Computed values

| Compound | Space group | Functional | Shear modulus of elasticity [GPa] | Young's modulus [GPa] |
|---|---|---|---|---|
| PbSnS2 | P21/m, No. 11 | r²SCAN+rVV10 | 20 | 51 |